Relaxed structures from a DFT study of a regular Si-O bond near the interface of Si4O5N2 on Si(001)

They can include metastable forms and reference structures, such as a clean host or a free molecule. Learned potentials proposed many of the starting structures, and made any amorphous part.

A reaction's end (H8N22O55Si154), relaxed in HSE06:
239
Lattice="11.5491 0 0 0 11.5491 0 -0.5436 -0.5228 28.8671" pbc="T T T"
O 10.93 7.258 0.172
O 0.388 11.337 0.318
O 3.294 11.301 0.332
Si 10.296 11.396 0.517
Si 9.303 3.8 0.582
O 5.131 6 0.612
Si 4.933 11.215 0.627
Si 2.193 3.533 0.654
Si 4.563 7.511 0.678
Si 5.18 3.257 0.838
Si 9.487 7.423 1.009
Si 2.266 7.569 1.04
Si 1.84 11.335 1.13
Si 9.564 1.765 1.834
O 5.548 8.05 1.857
Si 5.459 5.213 2.049
Si 1.791 5.502 2.031
Si 9.555 9.559 1.969
Si 5.476 1.428 2.139
Si 1.838 1.812 2.239
Si 9.377 5.491 2.23
Si 5.525 9.642 2.294
Si 1.812 9.411 2.392
Si 7.575 1.712 3.264
Si 11.355 1.853 3.422
Si 11.4 5.547 3.431
Si 7.384 5.595 3.416
Si 7.612 9.644 3.388
Si 3.642 5.551 3.514
Si 11.334 9.452 3.525
Si 3.696 1.717 3.637
Si 3.684 9.562 3.747
Si 7.49 3.645 4.733
Si 7.491 7.605 4.7
Si 7.576 -0.07 4.815
Si 11.35 7.492 4.812
Si 11.361 11.448 4.788
Si 3.697 3.681 4.92
Si 11.375 3.701 4.866
Si 3.693 7.509 4.875
Si 3.638 11.446 5.056
Si 9.398 7.538 6.129
Si 9.469 -0.095 6.186
Si 1.743 3.692 6.238
Si 5.641 3.681 6.217
Si 9.406 3.709 6.159
Si 1.73 7.54 6.183
Si 5.636 7.563 6.183
Si 5.655 11.435 6.221
Si 1.665 -0.104 6.254
Si 9.411 5.642 7.534
Si 1.708 9.486 7.526
Si 5.613 9.493 7.548
Si 9.433 9.491 7.493
Si 1.721 1.794 7.609
Si 5.623 1.779 7.591
Si 9.446 1.806 7.562
Si 1.741 5.642 7.576
Si 5.644 5.639 7.552
Si 3.676 1.78 8.916
Si 7.533 1.783 8.939
Si 11.357 1.805 8.943
Si 3.692 5.658 8.914
Si 7.53 5.655 8.946
Si 11.346 5.66 8.916
Si 3.644 9.519 8.865
Si 7.535 9.512 8.901
Si 11.348 9.514 8.874
Si -0.185 7.63 10.245
Si -0.181 -0.137 10.283
Si 3.654 -0.138 10.274
Si 7.522 -0.134 10.31
Si -0.181 3.723 10.275
Si 3.678 3.706 10.258
Si 7.52 3.709 10.269
Si 3.656 7.626 10.251
Si 7.53 7.612 10.274
Si 5.562 -0.121 11.647
Si 1.756 3.697 11.623
Si 5.596 3.727 11.62
Si 9.44 3.682 11.604
Si 1.726 7.614 11.629
Si 5.583 7.702 11.603
Si 9.466 7.658 11.613
Si 1.747 -0.13 11.661
Si 9.461 -0.118 11.661
Si 5.544 5.738 12.84
Si 9.5 5.663 12.811
Si 1.72 5.646 12.924
Si 1.717 1.789 13.04
Si 5.559 1.801 12.999
Si 9.453 1.796 13.034
Si 1.799 9.517 13.059
Si 9.445 9.548 13.065
Si 5.61 9.573 13.101
Si 7.547 5.839 14.007
Si 3.655 5.754 14.244
Si 7.493 1.776 14.345
Si -0.224 5.478 14.255
Si 3.65 1.852 14.39
Si -0.151 9.47 14.382
Si -0.2 1.763 14.455
Si 3.704 9.524 14.513
Si 7.55 9.709 14.504
Si 7.37 3.91 15.228
Si -0.111 7.419 15.51
Si 7.552 7.625 15.546
Si 3.537 3.871 15.628
Si -0.193 -0.199 15.812
Si 3.739 -0.033 15.805
Si 3.73 7.531 15.837
Si 11.247 3.663 15.871
Si 7.596 0.084 16.057
Si 5.563 4.521 16.56
Si 9.008 3.961 16.812
Si 9.5 7.185 16.756
Si 1.698 6.91 16.905
Si 5.797 6.85 16.86
Si 1.746 0.228 17.004
H 1.702 1.726 17.018
Si 1.709 4.405 17.058
Si 5.56 0.124 17.339
N 9.326 5.543 17.378
Si 9.647 -0.019 17.465
O 8.229 3.066 17.979
O 5.855 4.067 18.085
O 1.382 7.858 18.216
O 5.406 10.26 18.238
N 5.525 1.54 18.399
O 6.333 6.96 18.424
N 9.774 7.725 18.404
O 2.046 3.744 18.542
O 9.36 10.3 18.491
O 10.133 1.154 18.584
Si 6.763 2.864 18.76
Si 9.743 6.091 18.919
Si 1.851 -0.029 19.334
H 8.553 1.338 19.391
O 11.172 5.528 19.437
Si 9.34 8.985 19.44
O 3.425 8.728 19.495
Si 4.436 10.003 19.539
N 3.548 -0.061 19.611
O 7.647 1.506 19.706
Si 1.827 8.41 19.658
Si 4.521 1.377 19.77
Si 7.153 7.025 19.824
N 1.067 1.53 19.906
Si 10.916 1.356 20.035
Si 1.96 3.081 20.027
N 1.187 10.016 20.033
N 8.537 5.947 20.095
N 7.772 8.626 20.051
O 6.574 3.474 20.291
H 5.943 4.193 20.32
N 3.49 2.535 20.628
O 1.39 7.15 20.673
Si 0.472 5.755 20.804
H 6.139 6.73 20.848
O 10.348 9.085 20.758
O 5.382 9.692 20.812
O 10.659 0.037 20.914
O 10.166 2.522 20.876
O 1.345 4.342 20.949
Si 7.09 1.005 21.217
Si 6.958 9.604 21.173
Si -0.088 10.211 21.174
O 7.637 11.048 21.17
N 5.415 1.12 21.266
Si 9.051 5.653 21.7
N 10.778 5.903 22.02
H 2.995 0.444 22.085
Si 3.944 1.559 22.07
Si 9.278 2.682 22.248
O 8.713 4.173 22.226
O 7.97 1.74 22.333
O 8.079 6.62 22.552
O 7.161 9.097 22.69
O 0.548 10.354 22.667
O 5.595 7.209 23.416
Si 7.164 7.647 23.368
O 4.017 1.979 23.643
O 10.153 2.364 23.555
H 1.337 4.8 23.697
Si 10.959 6.139 23.725
O 10.78 7.716 24.089
Si 1.011 10.854 24.166
N 0.853 5.43 24.32
O 2.511 -0.087 24.36
H 7.082 4.287 24.393
O 3.219 8.001 24.361
O 9.656 5.496 24.467
O 0.046 0.503 24.643
Si 4.685 7.409 24.737
Si 3.602 0.994 24.911
Si 10.471 1.611 24.947
N 7.804 7.65 24.95
N 0.883 9.438 25.12
N 7.118 4.883 25.206
Si 8.395 6.015 25.347
O 4.913 0.203 25.429
Si 10.908 8.715 25.36
O 4.589 5.952 25.464
O 9.782 9.86 25.469
O 9.193 0.86 25.598
Si 2.19 8.444 25.556
N 5.366 8.555 25.829
O 10.971 2.732 25.986
Si 1.347 5.5 25.973
Si 7.047 8.765 26.044
N 7.264 10.49 26.04
O 3.053 1.915 26.119
Si 5.751 5.08 26.216
O 1.806 7.026 26.242
Si 8.888 10.964 26.264
O 2.472 4.415 26.39
Si 5.923 -0.141 26.666
O 10.899 7.868 26.731
O 2.954 9.329 26.656
N 5.105 3.612 26.819
Si 3.407 3.243 27.016
N 0.002 5.205 27.009
N 8.887 6.108 26.965
Si 4.445 9.051 27.181
O 6.471 1.235 27.32
Si -0.406 3.567 27.351
Si 10.474 6.469 27.439
O 6.32 5.964 27.462
O 7.448 8.328 27.56
N 5.087 10.486 27.889
O 9.213 10.987 27.855
Si 6.074 2.688 27.953
Si 7.645 6.752 27.964
O 0.716 2.796 28.206
O 4.364 7.851 28.239
O 9.886 3.555 28.332
O 7.431 3.367 28.501
H 1.214 7.284 28.548
N 3.184 2.955 28.73
